{"compound": "perovskite calcium titanium oxide", "space_group": "Pnma, #62", "system": "Li at the Ca position, in the growth that favours it most", "method": "r²SCAN with HSE06 band edges", "remark": "further charges may be stable; By its imaginary polar vibration the perfect crystal would distort at 0 K, and these numbers are for the undistorted form", "formation energy with Fermi level in mid gap [eV]": 0.78}